{"formula": "ordered HfTe0.25Se0.75", "sg": "P1", "xc": "PET-MAD-S 1.6 (machine-learned potential)", "volume [Å³ per atom]": 20.4}
{"formula": "ReCoSi", "sg": "P-62m", "xc": "WC", "remark": "doubtful: it includes the strain energy of another functional's geometry", "formation energy [eV per atom]": -0.36}
{"formula": "ScZr2Rh4Zn", "sg": "R-3m", "case": "-3% biaxial strain in the (11-20) plane", "xc": "PET-MAD-S 1.6 (machine-learned potential)", "energy relative to the unstrained cell [meV/atom]": 23.25, "mean in-plane stress, positive in tension [GPa]": -8.193}
{"formula": "NdAlSi2", "sg": "P-3m1", "xc": "HISS", "density of states within about 0.2 eV of the Fermi level [states/eV per atom]": 0.253, "spin polarisation near the Fermi level [%]": -0.47, "largest spin moment on one atom [μB]": 3.036}
{"formula": "Mn2NiSn3", "sg": "Cmmm", "xc": "PET-OMat-S (machine-learned potential)", "shear modulus (Hill average) [GPa]": 45.02, "Young's modulus (Hill average) [GPa]": 111.5, "Poisson's ratio (Hill average)": 0.238, "longitudinal speed of sound in a polycrystal [km/s]": 4.082, "transverse speed of sound in a polycrystal [km/s]": 2.392, "elastic Debye temperature [K]": 298.8}
{"formula": "Rb2CsNbO4", "sg": "I-42m", "case": "strained +4.5% in shear between [001] and [100]", "xc": "DFT-r2SCAN", "mean electron effective mass [electron masses]": 0.53}
{"formula": "C2H5F6N2Bi", "sg": "P21/c", "xc": "r2SCAN+D3(BJ)", "calculated smallest direct gap [eV]": 3.535}
{"formula": "cadmium titanate", "sg": "I4/mcm", "xc": "GLLB-SC", "remark": "doubtful", "hole mass (harmonic mean over directions) [m_e]": 2.197}
{"formula": "K2Mg2SbBi", "sg": "I-4m2", "xc": "MACE-MPA-0 (machine-learned potential)", "transverse speed of sound in a polycrystal [km/s]": 1.840, "elastic Debye temperature [K]": 188.4}
{"formula": "YSeCl", "sg": "Pmmn", "xc": "DFT (LDA)", "remark": "doubtful", "mean electron effective mass [electron masses]": 0.58}
{"formula": "GeSeTe", "case": "nanosheet, constrained to the PtSeTe lattice", "xc": "DFT-r2SCAN", "remark": "doubtful: a control may not isolate what it is meant to, or may not be quite as described", "work function [eV]": 5.37}
{"formula": "HfV4C4P", "sg": "I4/mmm", "xc": "LAK", "density of states within about 0.2 eV of the Fermi level [states/eV per atom]": 0.667}
{"formula": "dimanganese nitride", "sg": "P-31m", "case": "↑↑ spin arrangement", "xc": "DFT-PBEsol", "volume [Å³ per atom]": 9.2}
{"formula": "GdCuSi", "sg": "P6_3/mmc", "case": "under biaxial strain of -1.5% in the (10-10) plane", "xc": "MACE-MPA-0 (machine-learned potential)", "energy relative to the unstrained cell [meV/atom]": 4.178, "mean in-plane stress, positive in tension [GPa]": -2.367}
{"formula": "C12H4F4Cl2O2", "sg": "P-1", "case": "under an applied pressure of 4 GPa", "xc": "DFT (LDA)", "volume [Å³ per atom]": 9.5}
{"formula": "Cu3As2O8", "sg": "P-1", "case": "-2.25% uniaxial strain along [100]", "measured": "unstrained Cu3As2O8 (lammerite, P21/c): density 5.18 g/cm³", "xc": "DFT-HSE06", "remark": "not the ground state", "lattice constant a [Å]": 4.959, "lattice constant b [Å]": 5.648, "lattice constant c [Å]": 6.398, "density [g/cm³]": 4.914, "mean distance to the nearest neighbour [Å]": 1.735, "shortest distance from As to its first shell of neighbours [Å]": 1.655}